DFT results

| Compound | Space group | System | Theory | Remark | Result | experimental value |
|---|---|---|---|---|---|---|
| Sb₂Se₂Te | - | two-dimensional (2D) nanosheet, in-plane εxx = εyy = +1.6% | PBE+D3(BJ) | - | hole mass (harmonic mean over directions) 0.500 m_e | - |
| GaAl₂AsSb₂ | P3m1 | - | LDA | - | hole mass (harmonic mean over directions) 0.119 m_e; shear modulus (Hill average) 35.83 GPa; Young's modulus (Hill average) 89.91 GPa; elastic constant C11 114.9 GPa; elastic constant C12 37.31 GPa | - |
| Al7Ga2P3As6 | Cm | - | LDA | - | hole mass (harmonic mean over directions) 0.229 m_e | - |
| Pb3Hf2SnO9 | P4mm | - | r2SCAN+rVV10 | - | hole mass (harmonic mean over directions) 0.746 m_e | - |
| InGa₃Se₄ | P3m1 | - | LDA | - | hole mass (harmonic mean over directions) 0.117 m_e | - |
| LiCuH2 | I-42d | - | optB88-vdW | doubtful | hole mass (harmonic mean over directions) 0.896 m_e | - |
| ScInN₂ | P3m1 | - | r2SCAN | doubtful | hole mass (harmonic mean over directions) 0.574 m_e | - |
| Ba4HfZr3O12 | Im-3m | -1% biaxial strain in the (001) plane | LDA | doubtful | hole mass (harmonic mean over directions) 1.138 m_e | - |
| ZrSiC2 | R3m | - | PBEsol | - | hole mass (harmonic mean over directions) 0.785 m_e | - |
| CuBiSCl₂ | Cmcm | - | LDA | doubtful | hole mass (harmonic mean over directions) 1.005 m_e | - |
| W₂Mo₂STe₇ | Pm | - | r2SCAN | - | hole mass (harmonic mean over directions) 1.849 m_e | - |
| Na2O | Fm-3m | - | optB88-vdW | doubtful | hole mass (harmonic mean over directions) 1.222 m_e | - |
| Sn₄S₇Se | P3m1 | +3% axial strain in the [0001] direction | r2SCAN+D3(BJ) | - | hole mass (harmonic mean over directions) 0.542 m_e | - |
| SrCaHf₂O₆ | P4/mmm | - | PBE+U | doubtful | hole mass (harmonic mean over directions) 1.280 m_e | - |
| rhombohedral RbGeI3 | R3m | - | rSCAN | doubtful: the k-mesh, or the interpolation on it, may be too coarse | hole mass (harmonic mean over directions) 0.045 m_e | - |
| Sc₅Ga₂N₇ | C2/m | - | PBE | - | hole mass (harmonic mean over directions) 0.425 m_e | - |
| BiSbSeTe₂ | - | two-dimensional (2D) nanosheet | PBE | - | hole mass (harmonic mean over directions) 0.321 m_e | - |
| GaAl₅N₆ | Amm2 | - | PBEsol | - | hole mass (harmonic mean over directions) 0.513 m_e | - |
| HT-LCO | - | under biaxial strain of -0.5% in the (112̄0) plane | BLYP | doubtful | hole mass (harmonic mean over directions) 3.746 m_e | - |
| In₂Ga₂SSe₃ | P3m1 | - | LDA | - | hole mass (harmonic mean over directions) 0.138 m_e | - |
| wurtzite gallium phosphide | P6₃mc | under biaxial strain of +1.6% in the (101̄0) plane | PBEsol | - | hole mass (harmonic mean over directions) 0.229 m_e; energy relative to the unstrained cell 5.714 meV/atom; mean in-plane stress, positive in tension 2.785 GPa | unstrained GaP (F-43m): hole mass 0.5 m_e (mean value) |
| PbSrHfZrO₆ | F4̄3m | - | PBE | doubtful | hole mass (harmonic mean over directions) 1.496 m_e | - |
| SnSi7C8 | P3m1 | -2.4% biaxial strain in the (0001) plane | GFN1-xTB (tight binding) | - | hole mass (harmonic mean over directions) 1.218 m_e; energy relative to the unstrained cell 21.37 meV/atom; mean in-plane stress, positive in tension -12.84 GPa | - |
| TiGeO4 | Pnc2 | on the lattice of SnGeO4 | SCAN | doubtful | hole mass (harmonic mean over directions) 2.036 m_e | - |